Calculations on the Al_Ga^0 defect (site 3 of 3) in Ga3AlN4 in P3m1 (32-atom supercell, referenced to the pure elements) with SevenNet-l3i5 (machine-learned potential) yield a formation energy of -1.90 eV. Calculations on the V_Al^0 defect (site 1 of 2) in Al3GaO6 in R-3 (40-atom supercell, referenced to the pure elements) with PBE+D3 (remark: doubtful: it includes the strain energy of another functional's geometry) yield a formation energy of 12.25 eV.